At the DFT-r2SCAN level, Si at the Σ11 (113)[1-10] symmetric tilt grain boundary of fcc Ir (site of lowest segregation energy, one solute atom per 0.86 nm²) shows a shortest Si-Ir distance from the solute of 2.44 Å, a Bader charge of the Si solute of 1.14 e and a Voronoi volume of the Si solute of 14.1 Å³.